Simulation summary

HSE06 run on Gd3YO6 (space group Ia-3, #206) finished: largest atomic moment = 6.87 μB, magnetisation = 0.00 T, lead of parallel spins over the best other order = -3 meV per magnetic atom